ZnCrO(AsO4) (C2/c) by r²SCAN+U → cell volume per atom 12.0 Å³/atom